| Compound | Space group | System | Functional | Remark | Result |
|---|---|---|---|---|---|
| a-SiO2 with 4.1 OH/nm² | - | reaction O-H* + (O)2BCl* → (O)3B* + HCl (later ligand exchange; following O-H* + BCl3 → O-BCl2* + HCl and then O-H* + O-BCl2* → (O)2BCl* + HCl; the grafted B is bonded to two O of the surface), slab model with a 1.45 nm² lateral cell | rev-vdW-DF2//r²SCAN+rVV10 | not checked against measurements; may be largely strain; one patch of a glass that a learned potential made | ΔE_rxn (separated products) 1.46 eV; surface reaction energy excluding product desorption 1.21 eV; energy required to desorb the gaseous product 0.24 eV |
| reaction 3 MoH2Cp2(g) + 1/2 Si2H6(g) → Mo3Si(s) + 6 CpH(g) + 3/2 H2(g) | - | - | ωB97M-V with measured sublimation enthalpies and rev-vdW-DF2's formation energy of the solid | this method missed its lab check | ΔHr at 298 K -2.65 eV |
| gas-phase reaction Si(OH)4 → Si(OH)3 + OH | - | - | a collision-limit estimate on r²SCAN-D4//PBE0-D3(BJ) | not checked against measurements | upper limit of log10 k∞ (k∞ in s⁻¹) at 200 °C -41.5; upper limit of log10 k∞ (k∞ in s⁻¹) at 300 °C -31.0; upper limit of log10 k∞ (k∞ in s⁻¹) at 400 °C -23.6 |
| alpha-Al2O3 | - | C_Al-F_O pair, lowest-energy configuration for each charge state | HSE06 hybrid DFT | the supercell may bias an open shell's anisotropy; not checked against measurements | (+2/+1) charge transition level above the VBM at -1.5% hydrostatic volume change 4.300 eV; (+2/+1) charge transition level above the VBM at +1.5% hydrostatic volume change 4.452 eV; thermodynamic transition level ε(+2/+1) relative to the valence band maximum under -2% biaxial strain in the (001) plane 4.105 eV; Fermi level above EV at which the stable charge state changes between +2 and +1, for the lowest-energy defect orientation at -1% strain under uniaxial stress along [100] 4.331 eV; Fermi level above EV at which the stable charge state changes between +2 and +1, for the lowest-energy defect orientation at +1% strain under uniaxial stress along [100] 4.388 eV |
| gas-phase reaction Zr(CH3)2Cp2 → Zr(CH3)Cp2 + CH3 | - | - | r²SCAN+rVV10//PBE0-D3(BJ) | not checked against measurements | enthalpy of reaction at 298 K 243.4 kJ mol⁻¹ |
| dissociation step *Al(CH3)2F → *Al(CH3)F + *CH3 on the (111) facet of Mo | - | - | rev-vdW-DF2 | the saddle has no imaginary mode on a rigid slab | transition-state Al–C bond length for the bond being broken 2.70 angstrom; Bader charge on the adsorbate in the transition state (net) -0.44 e; zero-point energy contribution to the forward activation barrier -0.03 eV |
| adlayer of cymene on Ru(0001) | - | 1.59 nm² cell, cymene: p-cymene | rev-vdW-DF2 | a forced packing, past saturation | φ (coverage 2.5 nm⁻²) 3.06 eV; average Bader charge per adsorbate at a coverage of 2.5 nm⁻² -0.56 e |
| amorphous In-Ga oxide (In:Ga = 1:2) | - | Ga atom (neighbours O at 1.83, 1.87 and 1.88 Å; H at 1.59 Å; nearest metal In at 2.86 Å; 1.59 Å from the defect) at an O vacancy holding two H (charge +2; as one H on metal and a hydroxyl; the missing O was bonded to 1 In and 2 Ga; nearest metals Ga at 1.8 Å, In at 2.1 Å, Ga at 2.2 Å, In at 3.3 Å and Ga at 3.6 Å) | LAK on r²SCAN geometries | such values missed their lab check; a learned potential made the glass; the structure isn't a minimum in HSE06 | ⁷¹Ga C_Q -19.6 MHz; quadrupolar asymmetry 0.43 |
| hydrogenated amorphous carbon (a-C:H) with 36% H (modelled as C96H54) | - | one CH4 molecule, at one cell's bottleneck, centred 1.8 Å from the nearest atom of the undisturbed glass, closest contact H to H 1.66 Å | r²SCAN+rVV10 | the glass is a bond-switching model; a lower path may be missing | jump length across the barrier 4.5 angstrom; max net atomic shift over the hop (glass atoms only) 0.6 angstrom; barrier height of that single hop above the higher of its two minima, at coarser numerical settings 1.33 eV; diffusion barrier of that individual hop from its more stable site, with coarser settings 1.38 eV |
| rearranged configuration of clean monoclinic HfO2(001) after HCl adsorption at 2.8 molecules/nm² | - | periodic surface cell, 1.05 nm² in area | r²SCAN+rVV10 | - | average Bader charge on added Cl atoms coordinated to 2 Hf -0.70 e; average Cl–Hf bond length of added Cl bonded to 2 Hf 2.620 angstrom |
| amorphous phase of InGaZnO4 (3 K/ps quench) | - | O atom (bonded to 3 Ga; 2.98 Å from the defect) at an O vacancy (charge 0; the missing O was bonded to 1 In and 2 Ga; nearest metals Ga at 1.5 Å, Ga at 1.7 Å, In at 2.4 Å, In at 3.2 Å and Ga at 3.6 Å) | LAK on r²SCAN geometries | such values missed their lab check; a learned potential made the glass | ¹⁷O QCC (C_Q) 5.76 MHz |
| GaAs | F-43m | Si on As's site at the Ga core of the 90° Shockley partial, Burgers vector 1/6⟨112⟩, line along ⟨110⟩, glide plane (111), core structure: glide set, with the double-period reconstruction, one defect per 16.0 Å of line | r2SCAN meta-GGA | this method missed its lab check in Si; includes the potential of a charged line, which depends on the cell | binding energy to the dislocation (positive = attractive) for a mid-gap Fermi level, charge state +1 at the core and -1 in the bulk 0.04 eV; defect–dislocation binding energy for q = -1, positive for attraction 0.01 eV |
| H2O adsorbed on bare hexagonal La2O3(0001) | - | coverage 0.83 per nm², intact | RPA+rSE@PBEsol//r²SCAN+rVV10 | not checked against measurements | adsorption energy (negative if bound) -0.63 eV |
| Si | - | F_i, charge +1, atom: Si with 1 F at 1.75 Å and 3 Si at 2.33 Å, 1.7 Å from the defect | HSE06 ΔSCF on r²SCAN geometries | such values missed their lab check; one k-point can split like atoms by about 0.3 eV; the frozen core may make Si's shifts 10 to 20% too large | EB(Si 2p) − EB(Si 2p, perfect crystal) 1.66 eV |
| monoclinic HfO2(010) sandwiched between TiN(001) electrodes with an excess of 3.7 O atoms/nm² | - | O atom (bonded to 4 Hf at 2.05 to 2.22 Å; 2.6 Å from the defect's centre; 4.5 Å into the monoclinic HfO2(010) from the electrode's outer plane) at interstitial O (2.0 Å into the monoclinic HfO2(010) from the electrode's outer plane) in a stack | PBEsol ΔSCF on r²SCAN geometries | atoms' shifts narrowly missed their lab check; one small model of the interface; includes a wider rearrangement of the stack; the oxide's binding energies are probably too high | O 1s XPS peak position in binding energy (EF = 0, calibrated to one measured peak) 531.36 eV |
| gaseous Te(NMe2)(OH)⁻ | - | doublet, anion of: (dimethylamido)(hydroxo)tellurium | ωB97X-D3(BJ) | - | Hirshfeld charge on Te -0.16 e; Hirshfeld group charge q(NMe₂) -0.42 e; total Hirshfeld charge on the hydroxido ligand -0.42 e; Hirshfeld atomic spin population of tellurium 0.63; Hirshfeld spin population on the dimethylamido ligand 0.23; OH ligand Hirshfeld spin population 0.14 |
| zinc and tantalum co-doped GaN, hexagonal BN-like polymorph with planarity enforced, 33.3% and 16.7% of cation sites respectively | - | zero pressure, one Ga24Zn16Ta8N48 SQS | r2SCAN meta-GGA | not checked against measurements | a-axis length 3.384 angstrom; lattice constant c 4.707 angstrom |
| clean (100)-oriented TiN surface | - | reaction HfCp(NMe2)3 → C11H22HfN3* + H* (by C-H scission, with the H going to the surface's N; HfCp(NMe2)3 = (cyclopentadienyl)tris(dimethylamido)hafnium), 1.16 nm² of surface per supercell | rev-vdW-DF2//r²SCAN+rVV10 | r2SCAN+rVV10 missed its lab check on barriers; crowded by its periodic images | activation barrier from the adsorbed state 1.23 eV; ΔETS (vs. separated reactants) -0.42 eV |
| layered hexagonal (held flat) AlN with Mg on 16.7% of the cation sites and V on 8.33% of the cation sites | - | stress-free, one quasi-random Al36Mg8V4N48 cell | r²SCAN+rVV10 | - | effective coordination of N atoms 4.6; mean bond length around N 1.959 angstrom |
| 4H-SiC | - | Mo_Si, lowest-energy configuration for each charge state | r2SCAN meta-GGA | not checked against measurements | relaxation volume ΔV_rel of the 0 charge state 7.6 Å^3; strain derivative of the formation energy in charge state 0 under tensile biaxial strain in the (001) plane -230 meV/%; strain derivative of the defect formation energy under uniaxial tension along [100], charge state 0 -92 meV/% |
| one Al atom replacing N in the TiN(111)/o-Hf0.5Zr0.5O2/TiN(111) structure with 5.6 added O per nm² | - | interface 1, electrode-side interfacial plane, coordination 6 Ti, 6.3×10^13 cm^-2 | HSE06 hybrid DFT | one site in one model; the defect moves or rebonds away from this site; run without spin | Q_Bader(Al) 1.61 e |
| an O vacancy with added 2 F near the interface of amorphous SiO2 on amorphous InGaZnO4 (model 2) | - | 0.4 Å into the amorphous SiO2 from interface 1 | HISS | one site in one model; includes a wider rearrangement of the stack; not checked against measurements | total binding energy with respect to 2 isolated F atoms (positive = stable), with the charge state held at 0 9.77 eV; binding energy of 2 F relative to free atoms (positive = bound), with the Fermi level at the valence band maximum of amorphous InGaZnO4 5.55 eV; −ΔE for the capture of 2 free F atoms, EF at midgap of a-InGaZnO4 9.10 eV; energy required to remove 2 F as free atoms, with EF at the CBM of amorphous InGaZnO4 9.77 eV |
| polar orthorhombic ZrO2 doped with 12.5% Ce (cation-site basis), dopant-ordered by filling adjacent cation planes perpendicular to the Pca2_1 c axis in turn | - | Zr28Ce4O64 supercell, cell shape and volume relaxed to zero stress | r2SCAN meta-GGA | not checked against measurements | calculated band-gap energy (counting any defect levels) 2.3 eV |
| ZnO | - | Ag_Zn-S_O pair, charge +3, atom: Ag with 3 O at 2.27 to 2.73 Å, 1 S at 2.32 Å and 4 Zn at 2.54 to 2.81 Å, part of the defect | r2SCAN meta-GGA | - | net Bader charge on Ag in the ground state 0.39 e |